DFT-PBEsol run on HfZr4C5 (I4/mmm) finished: density = 7.94 g/cc, energy relative to the most stable decomposition products = 2 meV/atom, DOS at E_F = 0.14 per eV per atom
DFT-r2SCAN run on KY2CuS4 (Cmcm) finished: density = 3.73 g/cc, energy of cohesion = 5.03 eV per atom
r2SCAN+U run on Ca2Fe7O11 (C2/m) finished: density = 5.03 g/cc, energy relative to the most stable decomposition products = 13 meV/atom
r2SCAN+rVV10 run on Hf3Se5 (P31m) finished: density = 7.12 g/cc, energy relative to the most stable decomposition products = 271 meV/atom, energy of cohesion = 5.43 eV per atom, DOS at E_F = 0.44 per eV per atom
r2SCAN+rVV10 run on Tb32CuPo31 (Pm-3m) finished: density = 9.65 g/cc, energy relative to the most stable decomposition products = 53 meV/atom, DOS at E_F = 0.56 per eV per atom
r2SCAN+rVV10 run on Y5Pb3 (P63/mcm) finished: density = 7.62 g/cc, energy relative to the most stable decomposition products = -78 meV/atom, energy of cohesion = 4.64 eV per atom, DOS at E_F = 0.51 per eV per atom
r2SCAN+U run on Li2Cu5Si4O14 (P-1) finished: density = 4.11 g/cc, energy relative to the most stable decomposition products = 22 meV/atom
r2SCAN+U run on ZnNiW2O8 (P2/c) finished: density = 7.91 g/cc, energy relative to the most stable decomposition products = 0 meV/atom
DFT-r2SCAN run on h-yttrium indium oxide finished: density = 5.97 g/cc, energy relative to the most stable decomposition products = 4 meV/atom, energy of cohesion = 5.87 eV per atom
DFT-r2SCAN run on WMo (Cmmm) finished: density = 14.73 g/cc, energy relative to the most stable decomposition products = 6 meV/atom, energy of cohesion = 6.80 eV per atom, DOS at E_F = 0.46 per eV per atom
DFT-r2SCAN run on Sc2GaGe (Amm2) finished: density = 4.96 g/cc, energy relative to the most stable decomposition products = 1 meV/atom, energy of cohesion = 4.52 eV per atom, DOS at E_F = 0.61 per eV per atom
DFT-r2SCAN run on BaCuSiTe3 (Pc) finished: density = 5.28 g/cc, energy relative to the most stable decomposition products = 8 meV/atom, energy of cohesion = 3.70 eV per atom [measured: BaCuSiTe3 (monoclinic): density 5.444 g/cm³ (from X-ray cell)]
r2SCAN+rVV10 run on BiInS3 (P2_1/m) finished: density = 5.62 g/cc, energy relative to the most stable decomposition products = 29 meV/atom, energy of cohesion = 3.46 eV per atom
DFT-r2SCAN run on Ba2AgGa7 (P-4m2) finished: density = 6.40 g/cc, energy relative to the most stable decomposition products = 7 meV/atom, energy of cohesion = 3.15 eV per atom, DOS at E_F = 0.34 per eV per atom
B3LYP run on Pb7MgZr8O24 (P1) finished: density = 7.17 g/cc, energy relative to the most stable decomposition products = 76 meV/atom
DFT-r2SCAN run on magnesium orthovanadate (Cmce) finished: density = 3.52 g/cc, energy relative to the most stable decomposition products = -28 meV/atom, energy of cohesion = 5.70 eV per atom [measured: density 3.473 g/cm³ (orthorhombic, calculated from unit cell, X-ray)]
r2SCAN+rVV10 run on Ca2Rh2As (Fdd2) finished: density = 5.86 g/cc, energy relative to the most stable decomposition products = 49 meV/atom, energy of cohesion = 4.63 eV per atom, DOS at E_F = 0.32 per eV per atom
DFT (LDA) run on Zr5NbC6 (C2/m) finished: density = 7.05 g/cc, energy relative to the most stable decomposition products = -6 meV/atom, DOS at E_F = 0.21 per eV per atom
r2SCAN+rVV10 run on In2SeS5 (P1) finished: density = 3.61 g/cc, energy relative to the most stable decomposition products = 215 meV/atom, energy of cohesion = 3.19 eV per atom
r2SCAN+rVV10 run on Ge2P2S6 (R-3) finished: density = 2.99 g/cc, energy relative to the most stable decomposition products = 61 meV/atom, energy of cohesion = 3.62 eV per atom
r2SCAN+rVV10 run on YCuSb2 (P4/nmm) finished: density = 7.30 g/cc, energy relative to the most stable decomposition products = -6 meV/atom, energy of cohesion = 4.23 eV per atom, DOS at E_F = 0.30 per eV per atom
DFT-r2SCAN run on Sr16Al24O48Se3Br (F-43m) finished: density = 3.20 g/cc, energy relative to the most stable decomposition products = 9 meV/atom, energy of cohesion = 6.05 eV per atom, DOS at E_F = 0.04 per eV per atom
DFT-r2SCAN run on YMg4Cu (Cmmm) finished: density = 3.15 g/cc, energy relative to the most stable decomposition products = -3 meV/atom, energy of cohesion = 2.61 eV per atom, DOS at E_F = 0.49 per eV per atom
r2SCAN+rVV10 run on Sc10Bi3Te3 (P-62m) finished: density = 6.51 g/cc, energy relative to the most stable decomposition products = 67 meV/atom, energy of cohesion = 4.42 eV per atom, DOS at E_F = 0.49 per eV per atom